LaCu2PuO2Se2 in P4mm by r²SCAN => net magnetization 0.62 μ_B/atom
Ba3SrS in Pm-3m, cubic by r²SCAN+rVV10 => net magnetization 0.00 μ_B/atom
Ca2RuGa in R3m, rhombohedral by r²SCAN+rVV10 => net magnetization 0.00 μ_B/atom
Sr5In2N4 in Cmce, orthorhombic by r²SCAN => net magnetization 0.00 μ_B/atom
Mg2ZnIrO6 in R3 by r²SCAN => net magnetization 0.00 μ_B/atom
Ca4C3S in R3m, rhombohedral by r²SCAN+rVV10 => net magnetization 0.00 μ_B/atom
Ti2CoAl in I4/mmm, tetragonal by r²SCAN => net magnetization 0.15 μ_B/atom
Sr6As3O in Cmc21, orthorhombic by r²SCAN+rVV10 => net magnetization 0.00 μ_B/atom
SrSnIrO6 in P-31c by r²SCAN => net magnetization 0.00 μ_B/atom
bcc Ta by PBE0 => net magnetization 0.00 μ_B/atom
Ba6RhP in R-3, rhombohedral by r²SCAN => net magnetization 0.00 μ_B/atom
SrCa5 in Cm, monoclinic by r²SCAN => net magnetization 0.01 μ_B/atom
Ba3PS in P21/m, monoclinic by r²SCAN+rVV10 => net magnetization 0.00 μ_B/atom
K2PaSnS4 in P2/m by r²SCAN+rVV10 => net magnetization 0.00 μ_B/atom
Ba3AsS in P21/m, monoclinic by r²SCAN+rVV10 => net magnetization 0.00 μ_B/atom
Ba4AuBiI2 in P2/m, monoclinic by r²SCAN+rVV10 => net magnetization 0.00 μ_B/atom
Ca8PN4 in F-43m, cubic by r²SCAN => net magnetization 0.00 μ_B/atom
Sr6PtP2N in P21/c, monoclinic by r²SCAN+rVV10 => net magnetization 0.00 μ_B/atom
YCl in R-3m, rhombohedral by r²SCAN+rVV10 => net magnetization 0.00 μ_B/atom
Ca2LaPd in Cmcm, orthorhombic by r²SCAN => net magnetization 0.00 μ_B/atom
bcc Mo by PBE0 => net magnetization 0.00 μ_B/atom
Sr2As in Fm-3m, cubic by r²SCAN+rVV10 => net magnetization 0.00 μ_B/atom
Tl3Np2O7 in P-1 by r²SCAN => net magnetization 0.00 μ_B/atom
Zr3Se4 in C2/m, monoclinic by r²SCAN => net magnetization 0.00 μ_B/atom